DFT results

DFT-r2SCAN run on Y2Fe2Cl (space group P6_3/mmc, #194) finished: calculated density = 5.21 g/cm^3, energy above the convex hull of competing phases = 70 meV/atom, crystal binding energy relative to isolated atoms = 4.44 eV atom⁻¹, DOS at the Fermi level = 0.38 per eV per atom
DFT-r2SCAN run on Zr3NbC4 (space group R-3m, #166) finished: calculated density = 6.85 g/cm^3, energy above the convex hull of competing phases = 7 meV/atom, crystal binding energy relative to isolated atoms = 7.66 eV atom⁻¹, DOS at the Fermi level = 0.25 per eV per atom
r²SCAN+rVV10 run on half-Heusler YPdSb finished: calculated density = 7.50 g/cm^3, energy above the convex hull of competing phases = -130 meV/atom, crystal binding energy relative to isolated atoms = 5.10 eV atom⁻¹
DFT-r2SCAN run on Th6Mn23-type Lu6Fe23 finished: calculated density = 9.12 g/cm^3, energy above the convex hull of competing phases = -35 meV/atom, crystal binding energy relative to isolated atoms = 4.67 eV atom⁻¹, DOS at the Fermi level = 0.33 per eV per atom
DFT-r2SCAN run on Fe3Co4 (space group I4/mmm, #139) finished: calculated density = 8.45 g/cm^3, energy above the convex hull of competing phases = -1 meV/atom, crystal binding energy relative to isolated atoms = 4.89 eV atom⁻¹, DOS at the Fermi level = 0.37 per eV per atom
DFT-r2SCAN run on SrSiF6 (space group R-3m, #166) finished: calculated density = 4.10 g/cm^3, energy above the convex hull of competing phases = -106 meV/atom, crystal binding energy relative to isolated atoms = 5.28 eV atom⁻¹
DFT-r2SCAN run on KFeAlH6 (space group P312) finished: calculated density = 2.28 g/cm^3, energy above the convex hull of competing phases = -41 meV/atom, crystal binding energy relative to isolated atoms = 2.79 eV atom⁻¹
DFT-r2SCAN run on CeFe3B2 (space group Cmmm) finished: calculated density = 7.90 g/cm^3, energy above the convex hull of competing phases = 100 meV/atom, crystal binding energy relative to isolated atoms = 5.24 eV atom⁻¹, DOS at the Fermi level = 0.60 per eV per atom
DFT-r2SCAN run on B2 CaCd (space group Pm-3m, #221) finished: calculated density = 4.55 g/cm^3, crystal binding energy relative to isolated atoms = 1.95 eV atom⁻¹, DOS at the Fermi level = 0.592 per eV per atom
DFT-r2SCAN run on In2O(PO4) (space group C2/m) finished: calculated density = 5.45 g/cm^3, energy above the convex hull of competing phases = 61 meV/atom, crystal binding energy relative to isolated atoms = 4.83 eV atom⁻¹
r²SCAN+U run on CuZnW2O8 (space group P1, #1) finished: calculated density = 7.82 g/cm^3, energy above the convex hull of competing phases = 5 meV/atom
DFT-r2SCAN run on BaCaBiSbO6 (space group P222, #16) finished: calculated density = 6.75 g/cm^3, energy above the convex hull of competing phases = 66 meV/atom, crystal binding energy relative to isolated atoms = 4.80 eV atom⁻¹
DFT-r2SCAN run on Sr2Ti6O13 (space group C2/m, #12) finished: calculated density = 4.33 g/cm^3, energy above the convex hull of competing phases = 8 meV/atom, crystal binding energy relative to isolated atoms = 6.62 eV atom⁻¹
revTPSS run on MnRh3 (space group Pm-3m) finished: calculated density = 11.35 g/cm^3, DOS at the Fermi level = 1.09 per eV per atom
rev-vdW-DF2 run on BiScSe3 (space group Pnma) finished: calculated density = 6.14 g/cm^3, energy above the convex hull of competing phases = 26 meV/atom
DFT-r2SCAN run on RbNiAs (space group C2/m, #12) finished: calculated density = 4.36 g/cm^3, energy above the convex hull of competing phases = 6 meV/atom, crystal binding energy relative to isolated atoms = 3.18 eV atom⁻¹, DOS at the Fermi level = 0.41 per eV per atom
DFT-r2SCAN run on Nb2TcOs (space group Fm-3m, #225) finished: calculated density = 12.31 g/cm^3, energy above the convex hull of competing phases = 3 meV/atom, crystal binding energy relative to isolated atoms = 7.12 eV atom⁻¹, DOS at the Fermi level = 0.71 per eV per atom
r²SCAN+U run on V5O9 (space group P1) finished: calculated density = 4.67 g/cm^3, energy above the convex hull of competing phases = -1 meV/atom
DFT-r2SCAN run on K2WO4 (space group C2/m, #12) finished: calculated density = 4.24 g/cm^3, energy above the convex hull of competing phases = -105 meV/atom, crystal binding energy relative to isolated atoms = 5.38 eV atom⁻¹ [measured: density = 4.208 g/cm³ (monoclinic)]
DFT-r2SCAN run on åkermanite (Ca2MgSi2O7) finished: calculated density = 2.97 g/cm^3, energy above the convex hull of competing phases = 21 meV/atom, crystal binding energy relative to isolated atoms = 6.15 eV atom⁻¹ [measured: density = 2.944 g/cm³ (åkermanite, 298 K)]
DFT-r2SCAN run on ScTe (space group P6_3/mmc, #194) finished: calculated density = 5.64 g/cm^3, energy above the convex hull of competing phases = 19 meV/atom, crystal binding energy relative to isolated atoms = 4.47 eV atom⁻¹, DOS at the Fermi level = 0.59 per eV per atom [measured: ScTe (hexagonal, P63/mmc): density = 5.65 g/cm³ (298 K)]
DFT-r2SCAN run on CaLa2O (space group R-3m, #166), spin-paired calculation finished: calculated density = 4.60 g/cm^3, crystal binding energy relative to isolated atoms = 4.58 eV atom⁻¹, DOS at the Fermi level = 0.95 per eV per atom
DFT-r2SCAN run on Cu2SnTeS2 (space group Cmc2_1, #36) finished: calculated density = 5.37 g/cm^3, energy above the convex hull of competing phases = 54 meV/atom, crystal binding energy relative to isolated atoms = 3.50 eV atom⁻¹, DOS at the Fermi level = 0.01 per eV per atom
DFT-r2SCAN run on Ba3ZrNb2O9 (space group P6_3/mmc, #194) finished: calculated density = 6.32 g/cm^3, energy above the convex hull of competing phases = 37 meV/atom, crystal binding energy relative to isolated atoms = 6.59 eV atom⁻¹
r²SCAN+rVV10 run on LaRhGe2 (space group Cmcm, #63) finished: calculated density = 7.85 g/cm^3, energy above the convex hull of competing phases = -10 meV/atom, crystal binding energy relative to isolated atoms = 5.49 eV atom⁻¹, DOS at the Fermi level = 0.44 per eV per atom
r²SCAN+rVV10 run on Li5PS4Cl2 (space group Amm2, #38) finished: calculated density = 2.01 g/cm^3, energy above the convex hull of competing phases = 17 meV/atom, crystal binding energy relative to isolated atoms = 3.63 eV atom⁻¹
DFT-r2SCAN run on ordered Hf0.25Ti0.75 (space group P6_3/mmc, #194) finished: calculated density = 7.17 g/cm^3, energy above the convex hull of competing phases = 45 meV/atom, DOS at the Fermi level = 0.88 per eV per atom
r²SCAN+rVV10 run on InGeSe (space group R-3m, #166) finished: calculated density = 5.40 g/cm^3, energy above the convex hull of competing phases = 6 meV/atom, crystal binding energy relative to isolated atoms = 3.56 eV atom⁻¹
DFT-r2SCAN run on AlB2-type CrB2 finished: calculated density = 5.21 g/cm^3, energy above the convex hull of competing phases = -12 meV/atom, crystal binding energy relative to isolated atoms = 5.64 eV atom⁻¹, DOS at the Fermi level = 0.37 per eV per atom [measured: density = 5.16 g/cm³ (AlB2 type, X-ray)]
DFT-r2SCAN run on Ti3GeC (space group Cmcm, #63) finished: calculated density = 5.47 g/cm^3, energy above the convex hull of competing phases = -13 meV/atom, crystal binding energy relative to isolated atoms = 5.97 eV atom⁻¹, DOS at the Fermi level = 0.61 per eV per atom
DFT-r2SCAN run on Li3Al(BO3)2 (space group P-1, #2) finished: calculated density = 2.41 g/cm^3, energy above the convex hull of competing phases = 16 meV/atom, crystal binding energy relative to isolated atoms = 5.83 eV atom⁻¹ [measured: density = 2.388 g/cm³ (calculated from X-ray cell, X-ray diffraction)]
DFT-r2SCAN run on Ti2NbMo2 (space group R-3m, #166) finished: calculated density = 7.69 g/cm^3, energy above the convex hull of competing phases = -1 meV/atom, crystal binding energy relative to isolated atoms = 5.52 eV atom⁻¹, DOS at the Fermi level = 1.07 per eV per atom